Calculated properties

We ran SG4 on the (10-10) Au3InMg4 surface [R-3m] (6.8 Å slab) (remark: doubtful: the cells may differ in a second way, such as a distortion that only some of them made, so their differences needn't come from the stated change) and found that its vacuum work function is 3.80 eV.
We ran DFT (PBEsol) on the (100) FeGe2Nb surface [P4/nmm] (5.4 Å slab) and found that its vacuum work function is 4.41 eV.
We ran DFT (PBEsol) on the (101) BiCu2Sc2 surface [P4/mbm] (10.0 Å slab) and found that its vacuum work function is 3.38 eV.
When the (11-20) PdSbSr surface [P-6m2] (6.8 Å slab) is calculated with DFT (PBEsol), the vacuum work function is 3.86 eV.